AMSET without the carriers' screening of phonons (r2SCAN's bands fitted to HSE06's, with spin-orbit coupling) gives ordered Mg0.5Cd0.5Se0.5S0.5 [P3m1, #156] an AMSET electron drift mobility at T = 600 K of 69 cm2/V·s, a peak n-type thermoelectric power factor S²σ at 600 K from AMSET of 3.1 μW/(cm K²), a S (AMSET, n_e = 10¹⁹ cm⁻³, T = 600 K) of -184 μV/K, a ZT at optimal n-type doping (T = 600 K, assumed κ_L) of 0.16, an AMSET electron mobility along the second-best axis at 600 K of 69 cm2/V·s and a 1/τ_POP (electrons, pure crystal, 600 K) of 120.9 per ps.
HSE06 predicts that weberite Ca2Sb2O7 has a κ_L along the highest-κ_L direction (BTE, HSE06, 300 K) of 3.28 W/m-K.
r2SCAN with independent particles and G0W0's gap, at 589 nm gives GaAl2N3 (gallium aluminum nitride) [Cm, #8] an optical birefringence at λ = 589 nm (provided ħω is below the direct bandgap) of 0.035 and an index of refraction at λ = 589 nm (if hν is below the direct bandgap) of 2.06.
r2SCAN+rVV10 gives LiMgVO4 (lithium magnesium vanadium oxide) [Cmcm, #63] an E_f of -2.77 eV/atom.
HSE06 predicts that ordered CaHg0.5Cd0.5S2 [I-42m, #121] has an E_f of -1.25 eV/atom.
r2SCAN gives a (211)-oriented surface of Ti6C2N [P42/mnm, #136] a surface energy per unit area of 2.75 J/m^2.
Boltzmann equation in r2SCAN+rVV10 predicts that InSiS3 [P-31m, #162] has a coherence fraction κ_C/(κ_P + κ_C) at 300 K from r2SCAN BTE calculations of 2.70 %, a ratio of maximum to minimum directional lattice thermal conductivity at 300 K from the Boltzmann transport equation with the r2SCAN functional of 3.31, a lowest directional κ_L at 300 K (r2SCAN+vdW) of 2.07 W/m-K and a mean relative phonon linewidth at 300 K (dispersion-corrected r2SCAN) of 1.9 %.
r2SCAN with the coupling to phonons gives LaIr2Ge2 (lanthanum iridium germanide) [P4/nmm, #129] an electronic specific heat coefficient γ calculated with r2SCAN of 9.71 mJ/(mol K²).